DFT results

a rearranged form of hydroxylated hexagonal La2O3(0001), with OH, after adsorbing 3.3 HF per nm², 1.20 nm² cell
functional: r2SCAN+rVV10
remark: a rebuilt layer, which a real surface needn't reach; from a provisional projection
bond-averaged F–La ICOHP for added F with 3-fold La coordination and at least one bonded La more than 0.6 Å above it: -2.57 eV
F–La bond order ⟨ICOBI⟩ for added F with 3-fold La coordination and at least one bonded La more than 0.6 Å above it: 0.28